Task: estimate the r2SCAN meta-GGA result for Al5P4Sb (I-4) (-1.5% biaxial strain in the (001) plane).
Answer: lowest zone-center optical phonon frequency (negative if imaginary) 123.4 cm⁻¹, average κ_L at 300 K 32.38 W m-1 K-1, lattice thermal conductivity perpendicular to the c axis at 300 K 32.50 W m-1 K-1, κ_L,c(300 K) 32.13 W m-1 K-1 and mean κ_lat of the monoisotopic crystal at T = 300 K 32.70 W m-1 K-1

Task: estimate the rVV10 result for argon (Pm-3n) (under 6 GPa) (remark: doubtful: two programs disagree under rVV10).
Answer: lowest zone-center optical phonon frequency (negative if imaginary) 60.08 cm⁻¹

Q: What does PET-OMAD-S (machine-learned potential) give for Zr2As (I4/mmm) (under uniaxial strain of +2% in the [001] direction, other dimensions fixed)?
A: The lowest zone-center optical phonon frequency (negative if imaginary) is 95.98 cm⁻¹.

Task: estimate the PET-MAD-S 1.6 (machine-learned potential) result for CaY2SnC (P4/mmm).
Answer: lowest zone-center optical phonon frequency (negative if imaginary) 106.7 cm⁻¹

Task: estimate the SevenNet-0 (machine-learned potential) result for Y2RuTe (R-3m).
Answer: lowest zone-center optical phonon frequency (negative if imaginary) 81.53 cm⁻¹

Task: estimate the PET-OMat-S+D3(BJ) (machine-learned potential) result for Mg3Zn5S5Se3 (P3m1).
Answer: lowest zone-center optical phonon frequency (negative if imaginary) 27.55 cm⁻¹

Q: What does PET-OMat-S (machine-learned potential) give for HgZnSe2 (Pmc21)?
A: The lowest zone-center optical phonon frequency (negative if imaginary) is 22.62 cm⁻¹.

Task: estimate the r2SCAN+D3(BJ) result for SrV2O6 (C2/m).
Answer: lowest zone-center optical phonon frequency (negative if imaginary) 93.39 cm⁻¹, average high-frequency dielectric constant 4.662 and zero-frequency electronic refractive index (directional average) 2.159

Task: estimate the DFT (PBEsol) result for SrRu3Ga2 (P6/mmm).
Answer: lowest zone-center optical phonon frequency (negative if imaginary) -95.67 cm⁻¹

Task: estimate the DFT (PBEsol) result for Ge5C (I-4m2) (remark: metallic, and in good metals electrons carry most of the heat; the lattice part leaves out scattering by electrons, so may be too high).
Answer: lowest zone-center optical phonon frequency (negative if imaginary) 65.73 cm⁻¹, average κ_L at 300 K 17.49 W m-1 K-1, lattice thermal conductivity perpendicular to the c axis at 300 K 18.67 W m-1 K-1, κ_L,c(300 K) 15.13 W m-1 K-1 and mean κ_lat of the monoisotopic crystal at T = 300 K 19.24 W m-1 K-1

Task: estimate the r2SCAN meta-GGA result for Ca2Cu2Sn (Cmmm) (remark: doubtful: it relaxed to a cell whose proportions differ from the given one's by over 8%).
Answer: lowest zone-center optical phonon frequency (negative if imaginary) 92.57 cm⁻¹

Task: estimate the HSE06 hybrid DFT result for Pd3In (Pm-3m) (ε_[110] = -1.6%, uniaxial).
Answer: lowest zone-center optical phonon frequency (negative if imaginary) 113.8 cm⁻¹

Q: What does HSE06 hybrid DFT give for KBeSb (P6_3/mmc)?
A: The lowest zone-center optical phonon frequency (negative if imaginary) is 45.14 cm⁻¹.

Q: What does MACE-MPA-0 (machine-learned potential) give for V2MoCr (Fm-3m) (+0.75% uniaxial strain along [110])?
A: The lowest zone-center optical phonon frequency (negative if imaginary) is 242.8 cm⁻¹.

Q: What does r2SCAN meta-GGA give for aluminium nitride (R3m)?
A: The lowest zone-center optical phonon frequency (negative if imaginary) is 145.0 cm⁻¹, the average κ_L at 300 K is 226.7 W m-1 K-1, the lattice thermal conductivity perpendicular to the c axis at 300 K is 251.4 W m-1 K-1 and the mean κ_lat of the monoisotopic crystal at T = 300 K is 227.0 W m-1 K-1.
In the lab, AlN (P63mc) shows a thermal conductivity of 285 W/(m K) (300 K). In the lab, AlN (phase not stated) shows a thermal conductivity of 254 W/(m K) (ceramic, 293 K, sintered with Y2O3 24 h at 1900 C, no grain boundary phase left, 0.04 wt% O, laser flash).

Q: What does r2SCAN+D3(BJ) give for Zr3Ti3Te4 (Amm2) (+2% uniaxial strain along [100])?
A: The lowest zone-center optical phonon frequency (negative if imaginary) is 60.85 cm⁻¹.

Task: estimate the r2SCAN meta-GGA result for ScZnRhO4 (Imma) ((100) biaxial strain, ε = +1.5%).
Answer: lowest zone-center optical phonon frequency (negative if imaginary) 121.6 cm⁻¹

Q: What does DFT (PBEsol) give for aluminium arsenate (I-4)?
A: The lowest zone-center optical phonon frequency (negative if imaginary) is 136.9 cm⁻¹.

Task: estimate the SG4 result for CdSiCl6 (R-3).
Answer: lowest zone-center optical phonon frequency (negative if imaginary) 65.94 cm⁻¹, average high-frequency dielectric constant 4.027, zero-frequency electronic refractive index (directional average) 2.007 and double refraction (n_e − n_o) 0.064

Q: What does PET-OMAD-S (machine-learned potential) give for molybdenum dinitride (Fd-3m)?
A: The lowest zone-center optical phonon frequency (negative if imaginary) is 65.18 cm⁻¹.

Task: estimate the r2SCAN meta-GGA result for Y2Co2In (Immm) (on the lattice of Y2Ir2In).
Answer: lowest zone-center optical phonon frequency (negative if imaginary) 110.1 cm⁻¹

Q: What does r2SCAN+D3(BJ) give for BSe (R-3m)?
A: The lowest zone-center optical phonon frequency (negative if imaginary) is 132.6 cm⁻¹.

Task: estimate the DFT-LDA result for Ta3In (Pm-3n) (under 6 GPa) (remark: doubtful).
Answer: lowest zone-center optical phonon frequency (negative if imaginary) 62.93 cm⁻¹

Task: estimate the HSE06 hybrid DFT result for Co2PdSn4 (R-3m) ((0001) biaxial strain, ε = +2.25%).
Answer: lowest zone-center optical phonon frequency (negative if imaginary) 87.02 cm⁻¹

Q: What does DFT (PBEsol) give for VGeP (P4/nmm)?
A: The lowest zone-center optical phonon frequency (negative if imaginary) is 114.5 cm⁻¹.

Q: What does HSE06 hybrid DFT give for PdCu4Sn (F-43m)?
A: The lowest zone-center optical phonon frequency (negative if imaginary) is 50.74 cm⁻¹.

Q: What does SOGGA give for MgHfAu2 (Fm-3m) (fixed MgHfPd2 cell)?
A: The lowest zone-center optical phonon frequency (negative if imaginary) is 89.67 cm⁻¹.

Q: What does rVV10 give for SnFBr (C2/m) (under 4 GPa)?
A: The lowest zone-center optical phonon frequency (negative if imaginary) is 38.33 cm⁻¹.

Q: What does DFT (PBEsol) give for SrCaSSe (R3m)?
A: The lowest zone-center optical phonon frequency (negative if imaginary) is 120.6 cm⁻¹, the average κ_L at 300 K is 6.400 W m-1 K-1, the lattice thermal conductivity perpendicular to the c axis at 300 K is 6.541 W m-1 K-1, the κ_L,c(300 K) is 6.117 W m-1 K-1 and the mean κ_lat of the monoisotopic crystal at T = 300 K is 6.572 W m-1 K-1.

Task: estimate the HSE06 hybrid DFT result for YHg2 (P6/mmm).
Answer: lowest zone-center optical phonon frequency (negative if imaginary) 39.43 cm⁻¹

Q: What does r2SCAN meta-GGA give for BaZnCd3 (I4mm)?
A: The lowest zone-center optical phonon frequency (negative if imaginary) is 54.20 cm⁻¹.

Task: estimate the N12 result for AgAlSiS4 (I-4).
Answer: lowest zone-center optical phonon frequency (negative if imaginary) 66.14 cm⁻¹, average high-frequency dielectric constant 5.008, zero-frequency electronic refractive index (directional average) 2.238 and double refraction (n_e − n_o) -0.008